Computed values

Formula & Symmetry & Method & Remark & Result & experiment \\
\hline
rhombohedral Al$_{2}$CO & R$\bar{3}$m & GW (G₀W₀@r²SCAN) & - & theoretical min. direct gap 2.30 eV; spectral weight of the quasiparticle peak at the VBM 0.79; QP weight at the CBM 0.83 & - \\
monoclinic Na$_{3}$PrY$_{2}$Te$_{6}$ & C2/m & HSE06 hybrid DFT & 4f levels left out & theoretical min. direct gap 2.39 eV; theoretical electronic band gap E$_{g}$ with SOC included 1.50 eV; theoretical direct band gap with SOC 2.26 eV & - \\
HfVO4 & P2/c & GW (G₀W₀@r²SCAN) & - & theoretical min. direct gap 1.97 eV; theoretical electronic band gap E$_{g}$ with SOC included 1.84 eV; spectral weight of the quasiparticle peak at the VBM 0.71; QP weight at the CBM 0.70 & - \\
monoclinic Pr$_{2}$ScRhO$_{6}$ & P2$_{1}$/c & r2SCAN meta-GGA & 4f levels left out & theoretical min. direct gap 2.17 eV & - \\
BaSr3Bi2O & I4mm & HSE06 hybrid DFT & - & theoretical min. direct gap 1.25 eV; theoretical electronic band gap E$_{g}$ with SOC included 0.67 eV; theoretical direct band gap with SOC 0.67 eV & - \\
monoclinic FeSeS & P2$_{1}$/c & r2SCAN meta-GGA & - & theoretical min. direct gap 1.31 eV & - \\
trigonal SrInIO$_{6}$ & P$\bar{3}$1c & HSE06 hybrid DFT & - & theoretical min. direct gap 4.25 eV; theoretical electronic band gap E$_{g}$ with SOC included 4.19 eV; theoretical direct band gap with SOC 4.25 eV & - \\
orthorhombic HfO$_{2}$ & Pbcn & r2SCAN meta-GGA & - & theoretical min. direct gap 5.33 eV; theoretical electronic band gap E$_{g}$ with SOC included 5.28 eV & HfO2 (monoclinic, P21/c): band gap 6.0 eV (approximate); HfO2 (phase not stated): smallest direct gap 5.9 eV \\
monoclinic Cs$_{3}$NaV$_{2}$Br$_{9}$ & C2/m & r²SCAN+U+rVV10 & - & theoretical min. direct gap 0.10 eV & - \\
orthorhombic Cs$_{2}$BaPbSb$_{2}$ & Pmc2$_{1}$ & HSE06 hybrid DFT & - & theoretical min. direct gap 0.81 eV; theoretical electronic band gap E$_{g}$ with SOC included 0.40 eV; theoretical direct band gap with SOC 0.58 eV & - \\
monoclinic KUCl$_{5}$ & C2/c & r²SCAN+U & - & theoretical min. direct gap 1.98 eV; theoretical electronic band gap E$_{g}$ with SOC included 1.84 eV & - \\
orthorhombic Rb$_{2}$CuI$_{2}$Cl$_{2}$ & Cmce & HSE06 hybrid DFT & - & theoretical min. direct gap 1.95 eV; theoretical electronic band gap E$_{g}$ with SOC included 1.90 eV & - \\
LiTlIrF6 & C2/c & HSE06 hybrid DFT & - & theoretical min. direct gap 2.07 eV & - \\
Cs2NpS2Cl2 & I4/mmm & r²SCAN+rVV10 & - & theoretical min. direct gap 0.98 eV; theoretical electronic band gap E$_{g}$ with SOC included 0.92 eV & - \\
trigonal NaYCdF$_{6}$ & P3 & HSE06 hybrid DFT & - & theoretical min. direct gap 7.59 eV; theoretical electronic band gap E$_{g}$ with SOC included 7.45 eV & - \\
K2Fe(SO4)2·6H2O & P21/c & HSE06 hybrid DFT & - & theoretical min. direct gap 4.34 eV & - \\
monoclinic RbAuS$_{3}$ & C2/c & HSE06 hybrid DFT & - & theoretical min. direct gap 2.95 eV; theoretical electronic band gap E$_{g}$ with SOC included 2.77 eV; theoretical direct band gap with SOC 2.91 eV & - \\
Na₂CaPuSe₄ & P2/m, #10 & r²SCAN+rVV10 & - & theoretical min. direct gap 0.82 eV; theoretical electronic band gap E$_{g}$ with SOC included 0.66 eV & - \\
BaSc2S4 & Pnma & r2SCAN meta-GGA & - & theoretical min. direct gap 1.67 eV & - \\
rhombohedral Rb$_{2}$MgMnBr$_{6}$ & R$\bar{3}$m & HSE06 hybrid DFT & - & theoretical min. direct gap 4.23 eV & - \\
monoclinic Li$_{2}$TbSbS$_{4}$ & P2/m & HSE06 hybrid DFT & 4f levels left out & theoretical min. direct gap 2.43 eV; theoretical electronic band gap E$_{g}$ with SOC included 1.94 eV; theoretical direct band gap with SOC 2.38 eV & - \\
orthorhombic SiTe & Cmc2$_{1}$ & HSE06 hybrid DFT & - & theoretical min. direct gap 1.08 eV; theoretical electronic band gap E$_{g}$ with SOC included 0.92 eV; theoretical direct band gap with SOC 1.08 eV & SiTe (amorphous): optical gap 1.24 eV (mobility edge to mobility edge transition, pump-probe reflectivity) \\
rhombohedral LuBiO$_{3}$ & R$\bar{3}$ & HSE06 hybrid DFT & - & theoretical min. direct gap 3.70 eV; theoretical electronic band gap E$_{g}$ with SOC included 3.45 eV; theoretical direct band gap with SOC 3.45 eV & - \\
orthorhombic LaBO$_{3}$ & Ama2 & r2SCAN meta-GGA & - & theoretical min. direct gap 5.05 eV & - \\